First-principles data

| Formula | Symmetry | Theory | Formation energy per atom [eV per atom] |
|---|---|---|---|
| Cu1 S4 Se4 Zr4 | F-43m | DFT (r2SCAN) | -1.5 |
| Ga3 Ge1 Y2 | Pmm2 | DFT (r2SCAN) | -0.8 |